{"formula": "bare Cu(111)", "case": "reaction [C4H4N]* + HfCp(NMe2)3 → NMe2* + [C4H4N]Hf(C5H5)(NMe2)2* (HfCp(NMe2)3 = (cyclopentadienyl)tris(dimethylamido)hafnium) at a full inhibitor layer of pyrrole (bound by pyrrole → C4H4N* + ½ H2; 4.0 per nm²), 1.48 nm² cell, gas at 10 Pa", "xc": "transition-state theory on optB88-vdW//r2SCAN+rVV10", "remark": "not checked against measurements; from a constrained structure, not a true saddle; with estimated vibrations", "log10 of the rate constant from the adsorbed state in s⁻¹ at 250 °C": -0.9}
{"formula": "amorphous Al2O3 with 7.2 OH per nm²", "case": "reaction O-H* + WF6 → O-WF5* + HF at a full inhibitor layer of bis(dimethylamino)dimethylsilane (bound by SiMe2(NMe2)2 + H* → SiC4H12N* + C2H7N; 1.8 per nm²), less one molecule per cell,, 1.11 nm² cell", "xc": "optB88-vdW//r2SCAN+rVV10", "remark": "not checked against measurements; one patch of a glass that a learned potential made; other bonds change too; the slab has a lower form", "final-state energy with products adsorbed, relative to reactants at infinite separation [eV]": -1.81, "reaction energy from the separated reactants to the separated products [eV]": -0.99}
{"formula": "Pca2₁ ZrO2 with 12.5% Sc on cation sites, compensated by vacancies on 3.12% of O sites", "case": "stress-free, one quasi-random Zr28Sc4O62 cell, uniform polarization reversal through the tetragonal structure", "xc": "HSE06 on r2SCAN+rVV10 geometries", "remark": "the polar phase is strongly distorted", "theoretical Eg (at the transition state) [eV]": 5.35}
{"formula": "wurtzite CdSe", "sg": "P63mc", "case": "B on Se's site", "xc": "DFT-HSE06", "remark": "a further charge may be stable", "maximum stable charge state, q_max [e]": 3, "lower end of the stable charge-state range [e]": -1}
{"formula": "electron-induced heterolytic cleavage BFBr → BF⁺ + Br⁻ in the gas phase", "xc": "PBE0-D3(BJ)//ωB97X-D3(BJ)", "remark": "not checked against measurements", "reaction threshold energy from thermochemistry at 0 K [eV]": 9.99}
{"formula": "the reaction MoCl* → Mo* + Cl* on Mo(110) precovered with 23.2 B per nm²", "case": "1.12 nm² cell", "xc": "harmonic transition-state theory on RPBE//rev-vdW-DF2", "log10 of the forward rate constant in s⁻¹ at 200 °C": -10.3, "log10 of the forward rate constant in s⁻¹ at 300 °C": -6.4, "log10 of the forward rate constant in s⁻¹ at 400 °C": -3.7, "log10 of the reverse rate constant in s⁻¹ at 300 °C, per site at unit coverages": 8.2}
{"formula": "single H adatom on clean Si(100)-p(2×2) with buckled dimers", "xc": "HSE06//r2SCAN+rVV10", "remark": "the same calculation in r2SCAN+rVV10 missed its lab check on barriers", "hopping diffusion barrier E_hop along the lowest-barrier direction [eV]": 1.902, "Ea for hopping along the second-fastest diffusion direction [eV]": 2.013}
{"formula": "abstraction reaction InF3 + CH3 → InF2 + CH3F in the gas phase", "xc": "transition-state theory with Eckart tunneling on ωB97M-V//ωB97X-D3(BJ)", "log10(k∞/k_coll) at 100 °C": -11.8, "log10(k∞/k_coll) at 200 °C": -9.9, "log10(k∞/k_coll) at 300 °C": -8.6, "log10(k∞/k_coll) at 400 °C": -7.7}
{"formula": "fluorinated silicate glass (SiOF) containing 7 at.% F (Si36F8O68 cell)", "case": "reaction Si-F + H2 → Si-H + HF of one molecule with one Si-F bond, at one 1.58 Å bond picked as typical, with the attacked Si bonded to F at 1.58, O at 1.60, O at 1.61 and O at 1.61 Å, and the leaving F to 1 Si", "xc": "r2SCAN+rVV10", "remark": "this method missed its lab check on reaction energies; the glass is a bond-switching model", "reaction Gibbs energy including by-product desorption to the gas phase at 25 °C and 1 bar of each gas [eV]": 1.53, "reaction Gibbs energy including by-product desorption to the gas phase at 400 °C and 1 bar of each gas [eV]": 1.45, "reaction Gibbs energy including by-product desorption to the gas phase at 900 °C and 1 bar of each gas [eV]": 1.37}
{"formula": "gas-phase reaction HfCpCl3 + Si(NH2)4 → Hf(NH2)Cl3 + Si(NH2)3(cyclo[CHCHCHCHCH])", "case": "second reactant: a molecular model of an amino group; surface modeled: silicon nitride", "xc": "transition-state theory with Eckart tunneling on ωB97M-V//ωB97X-D3(BJ)", "remark": "not checked against measurements; another of the model's groups binds in the highest saddle, which may lie too low", "log10(k∞/k_coll) at 100 °C": -19.9, "log10(k∞/k_coll) at 200 °C": -17.3, "log10(k∞/k_coll) at 300 °C": -15.6, "log10(k∞/k_coll) at 400 °C": -14.4}
{"formula": "reaction Ti(N(CH3)2)2Cl2* + H* → Ti(N(CH3)2)2Cl* + HCl* on Al-terminated γ-TiAl(110)", "xc": "harmonic transition-state theory on r2SCAN+rVV10//rev-vdW-DF2", "remark": "the same calculation in rev-vdW-DF2 missed its lab check on barriers; the energy of spin polarization is rev-vdW-DF2's; the slab's lower magnetic state isn't used", "log10 of the forward rate constant in s⁻¹ at 200 °C, per site at unit coverages": -12.8, "log10 of the forward rate constant in s⁻¹ at 300 °C, per site at unit coverages": -8.1, "log10 of the forward rate constant in s⁻¹ at 400 °C, per site at unit coverages": -4.9, "log10 of the reverse rate constant in s⁻¹ at 300 °C, per site at unit coverages": 6.3}
{"formula": "gas-phase reaction NbF5(OMe2) → NbF5 + Me2O", "xc": "a collision-limit estimate on ωB97M(2)//PBE0-D3(BJ)", "remark": "not checked against measurements", "upper bound on log10(k∞/s⁻¹) at 200 °C": 6.7, "upper bound on log10(k∞/s⁻¹) at 300 °C": 8.6, "upper bound on log10(k∞/s⁻¹) at 400 °C": 9.9}
{"formula": "the aqueous equilibrium [CoF(H2O)5]⁺ + F⁻ ⇌ [CoF2(H2O)4] + H2O", "xc": "ωB97M-V/C-PCM//B3LYP-D4 with no outer waters", "remark": "the same calculation in ωB97M-V/SMD missed its lab check", "log10 of the stability constant at 25 °C": 11.3}
{"formula": "amorphous Si3N4 with 4.3 NH2 and 4.3 NH per nm²", "case": "B2H6 adsorbed, 1.16 nm² cell, gas at 10 Pa", "xc": "transition-state theory on r2SCAN+rVV10", "remark": "not checked against measurements; one patch of a glass that a learned potential made; the slab has a lower form", "log10 of the equilibrium site occupancy (fraction of sites) by the intact molecule at 250 °C, neglecting reactions": -7.4}
{"formula": "the gas-phase dissociation W(iPr)F5 → WF5 + iPr", "xc": "ωB97M-V//ωB97X-D3(BJ)", "remark": "not checked against measurements", "energy required to break the bond at T = 0 K [eV]": 1.77}
{"formula": "amorphous HfO2 with 6.7 OH per 100 Å² of surface", "case": "reaction Ru(tmm)(CO)3 → Ru(tmm)(CO)2* + CO (Ru(tmm)(CO)3 = tricarbonyl(trimethylenemethane)ruthenium) at a full inhibitor layer of acetic acid (bound by AcOH + OH* → C2H3O2* + H2O; 6.7 per nm²), less one molecule per cell,, 1.19 nm² cell", "xc": "r2SCAN+rVV10", "remark": "not checked against measurements; a surface atom is drawn up, over an unknown barrier; from a constrained structure, not a true saddle; one patch of a glass that a learned potential made", "ETS relative to the separated reactants [eV]": 4.29, "activation barrier from the adsorbed state [eV]": 4.81, "change in transition-state energy on inhibition, inhibited minus uninhibited, most favourable site on each surface [eV]": 3.58}